Computed values

BaPbRu2O6 (space group P3m1) was studied in LAK (remark: doubtful: it includes the strain energy of another functional's geometry), where its E_mix (ref. BaRuO3 and PbRuO3, both P63mc) equals 9.079 meV per atom.